1. LiCl (Pm-3m): GW (G₀W₀@PBE) calculated energy gap 6.73 eV [lab value: LiCl (rock salt, Fm-3m): band gap = 9.4 eV (mostly low-temperature values)]